DFT results

[r2SCAN with semicore states] a-InGaZnO4 at a low density of 4.75 g/cm³, O atom (bonded to 2 In, 1 Ga and 1 Zn at 1.93 to 2.26 Å), undefected host, quenched structure no. 7 (remark: such values missed their lab check; a learned potential made the glass): quadrupole coupling C_Q of ¹⁷O = 2.29 MHz
[RPBE-D3//r2SCAN+rVV10] atomic F adsorbed on bare GaP(110), coverage 0.80 per nm² (remark: the same calculation in r2SCAN+rVV10 missed its lab check): adsorption energy (negative if bound) = -3.46 eV, adsorption energy (against half a free F2 molecule) = -2.48 eV
[HISS] Ge_2Si≡Ge• near SiO2 on relaxed Si0.25Ge0.75(001), 0.5 Å into the Si0.25Ge0.75 from interface 2, total charge 0, reaction: Ge• + H2 → Ge-H + H (remark: one path at one site in one model; the released atom ends up bonded, not free; the reactants have a lower arrangement; the same calculation in HSE06 missed its lab check): forward barrier = 0.48 eV, reaction energy (final less initial state) = -0.77 eV
[DFT-PBEsol] C15 ZrNi2, after r2SCAN structural relaxation (remark: the lattice has imaginary phonons at 295 K in one or more functionals): product ρλ of resistivity and mean free path (constant mean free path) = 9.74 ×10⁻¹⁶ Ω m²